Calculated properties

AlB2-type ZrB2, +3.6% uniaxial strain along [11-20], other dimensions held by r²SCAN (remark: without LO-TO splitting) -> highest optical phonon frequency at Γ 762 1/cm
orthorhombic TiVN2 (Pmm2, no. 25) by GGA-PBEsol (remark: without LO-TO splitting) -> highest optical phonon frequency at Γ 614 1/cm